wurtzite CoO(0001) with 5.7 bridging OH per nm² (a model of cobalt's native oxide), carrying the product of O-H* + Mo(NtBu)2(NMe2)2 → O-Mo(NtBu)2(NMe2)* + HNMe2, H2 adsorbed, 1.40 nm² cell by r²SCAN+rVV10 (remark: the reference surface relaxed to a lower form) => shortest distance from the molecule's H to the surface's Mo 3.40 Å, net Bader charge of the adsorbed molecule -0.01 e